Computed values

SiH3SiHSiH3* dissociation to SiH3SiH* + SiH3* on NiSi2(111)-Si was studied in harmonic transition-state theory on r²SCAN+rVV10//rev-vdW-DF2 (remark: the same calculation in rev-vdW-DF2 missed its lab check on barriers), where its log10 of the forward rate constant in s⁻¹ (200 °C) equals 6.1, its log10 of the forward rate constant in s⁻¹ (300 °C) equals 7.1, its log10 of the forward rate constant in s⁻¹ (400 °C) equals 7.8 and its log10 of the backward rate constant in s⁻¹ (300 °C, per site at unit coverages) equals 3.7. An Ag–H defect pair (Ag_Si–H_i) in diamond cubic Si in Fd-3m (charge -1, spin 1/2, about Cs symmetry, nucleus: Si with 4 Si at 2.36 to 2.37 Å, 3.84 Å from the atom with the most spin, mean of 2 alike) was studied in DD-PBE0 on HSE06 geometries (remark: not fully relaxed), where its net spin on the atom (in its Voronoi cell) equals 0.033 electrons. the reaction CH3CH2CH3* → CH3CH2CH2* + H* on Al/Co-terminated CoAl(110) was studied in harmonic transition-state theory on r²SCAN+rVV10//rev-vdW-DF2 (remark: the same calculation in rev-vdW-DF2 missed its lab check on barriers; the slab's lower magnetic state isn't used), where its log10 of the forward rate constant in s⁻¹ (200 °C) equals 7.1, its log10 of the forward rate constant in s⁻¹ (300 °C) equals 7.9, its log10 of the forward rate constant in s⁻¹ (400 °C) equals 8.5, its log10 of the backward rate constant in s⁻¹ (300 °C, per site at unit coverages) equals 4.0 and its log10 of the reaction probability per collision from the gas (300 °C) equals -3.8. Within r²SCAN with HSE06 band edges, Sr-site Zr (Zr_Sr) in cubic SrTiO3 (remark: a further charge may be stable) is found to have a highest stable charge of 2 e and a lowest stable charge of 0.00 e. Interstitial Si in α-quartz SiO2 in P3221 (charge +3, spin 1/2, about C1 symmetry, nucleus: O with 2 Si at 1.60 to 1.62 Å, 3.28 Å from the atom with the most spin) was studied in r²SCAN on HSE06 geometries (remark: this charge is never the stable one), where its quadrupole coupling eQVzz/h of ¹⁷O equals -4.97 MHz and its net spin on the atom (in its Voronoi cell) equals 0.018 electrons. Within r²SCAN+rVV10, a free-standing HfO2 slab (parent phase: monoclinic P21/c, orientation: (011), cation layers: 8) (with 3 HCl taken up on each face per 37 Å² cell) (remark: not checked against measurements) is found to have a surface energy (mean of both faces, relative to the crystal and free HCl at 0 K) of -0.22 J/m2, an energy relative to the bulk monoclinic (P21/c) phase and free HCl at 0 K of -63.9 meV per cation and an energy change from the bare film (per HCl taken up, negative if favorable) of -1.709 eV. the second transition state in the aqueous cleavage of the Si-O bond of Si(OH)3-OSi(OH)3 (a cluster model of SiO2) by HF2⁻ with NH4⁺ (3 further explicit waters, etchant at 1 mol/L, its parts already together, associative path; at this point: 2 H transfers) was studied in B3LYP-D4/C-PCM, where its Si-O distance (bond to the leaving group) equals 1.834 Å and its magnitude of the imaginary frequency equals 532 cm-1. One impact of a neutral 14.3 eV Xe atom on bare Pt(111) (incident at 45° from the normal, on a line that passes 0.97 Å from Pt at the top and 1.34 Å from Pt at the top, slab at 0 K, depths below the host's highest atom, negative above it) was studied in r²SCAN molecular dynamics (remark: one trajectory, not a mean), where its depth of the projectile (at 90.3 fs) equals -1.61 Å, its depth of the projectile (at 94.3 fs) equals -1.57 Å, its depth of the projectile (at 133.7 fs) equals -1.96 Å, its depth of the projectile (at 174.4 fs) equals -2.69 Å, its depth of the projectile (at 234.7 fs) equals -3.83 Å and its depth of the projectile (at 275.2 fs) equals -4.58 Å. A Zn atom (bonded to 4 O; 3.85 Å from the defect) at interstitial H (charge -1; as H on metal; nearest metals Zn at 1.6 Å, In at 2.0 Å, Zn at 3.2 Å, Zn at 3.3 Å and In at 3.7 Å) in low-density a-InGaZnO4 model with ρ = 5.53 g·cm⁻³ was studied in LAK on r²SCAN geometries (remark: such values missed their lab check; a learned potential made the glass; usually not the lowest form at this charge), where its quadrupole coupling C_Q of ⁶⁷Zn equals -33.2 MHz. Within HSE06//r²SCAN+rVV10, the reaction Cl(surface) + 1/2 F2(g) → F(surface) + 1/2 Cl2(g) on Si0.5Ge0.5(100)-(2×1) with one Cl on each dimer atom, after exchanging 4.9 Cl per nm² for F (1.23 nm² cell) (remark: r2SCAN+rVV10 missed its lab check on metals; a rebuilt layer, which a real surface needn't reach; one random arrangement of the alloy) is found to have a mean reaction energy (from zero up to this coverage) of -2.00 eV. Within DD-PBE0 on HSE06 geometries, a N monovacancy (V_N) in sinoite (Si2N2O) (charge 0, spin 1/2, about C1 symmetry, nucleus: Si with 1 O at 1.62 Å and 3 N at 1.72 to 1.73 Å, 3.04 Å from the atom with the most spin) (remark: a lower, rearranged state exists; the state is in doubt) is found to have a net spin on the atom (in its Voronoi cell) of 0.009 electrons. Within scalar-relativistic Hartree-Fock, an isolated neutral K–Pt atom pair (lowest electronic state found, relative to the separate atoms) (remark: not checked against measurements) is found to have an interaction energy (0.3 Å apart) of 8512.2 eV, an interaction energy (0.35 Å apart) of 5719.4 eV, an interaction energy (0.4 Å apart) of 3951.2 eV, an interaction energy (0.45 Å apart) of 2789.7 eV, an interaction energy (0.5 Å apart) of 2018.7 eV and an interaction energy (0.6 Å apart) of 1130.8 eV. Within DLPNO-CCSD(T)/CBS//B3LYP-D4 plus ωB97M-V/SMD solvation, Hf–N bond cleavage in Hf(OH)3-NH2 (a cluster model of an oxidized hafnium nitride surface) by HF in aqueous solution (3 further explicit waters, etchant at 1 mol/L, a path on which the metal first binds the new group) (remark: this method missed its lab check; includes the metal's uptake of water; the metal may hold too few waters) is found to have a Gibbs energy of the reactant complex relative to the separated reactants (25 °C) of -113.7 kJ/mol, a Gibbs energy of the first transition state relative to the separated reactants (Hf-F forms, 25 °C) of -70.8 kJ/mol, a Gibbs energy of the intermediate relative to the separated reactants (with the bond whole and a new group other than water on the metal, 25 °C) of -157.8 kJ/mol, a Gibbs energy of the second transition state relative to the separated reactants (Hf-N breaks, 25 °C) of -98.1 kJ/mol and a Gibbs energy of the product complex relative to the separated reactants (25 °C) of -146.7 kJ/mol. Within DFT (r2SCAN), Nb in Im-3m (in tension along [100], other stresses relaxed) is found to have a stiffness of the softest long-wavelength acoustic wave (at 5% tensile strain) of -0.9 GPa. A Si atom (bonded to 4 I) of gaseous silicon tetraiodide (SiI4) (isolated molecule) was studied in r²SCAN ΔSCF on r²SCAN+rVV10 geometries, where its core-level Si 2p3/2 binding energy (from the vacuum level, calibrated to one measured line) equals 108.79 eV, its core-level Si 2p3/2 binding-energy shift (relative to Si bonded to 4 H in gaseous SiH4) equals 1.69 eV, its initial-state part of the Si 2p3/2 shift (relative to Si bonded to 4 H in gaseous SiH4) equals 3.38 eV and its final-state (screening) part of the Si 2p3/2 shift (relative to Si bonded to 4 H in gaseous SiH4) equals -1.69 eV. Within LDA on rescaled PBEsol geometries, the (3 2 -3) face of MoSi2 (C11b structure, unreconstructed, vicinal to (110)) (remark: not checked against measurements) is found to have a work function of 4.47 eV.